Compound & Space group & Method & Cd₃Hg₄STe₆–Zn₃Hg₄STe₆ mixing energy (Cm endmembers as reference) [meV atom⁻¹] \\
\hline
CdHg₄STe₆Zn₂ & Cm, #8 & PBEsol & 5.069 \\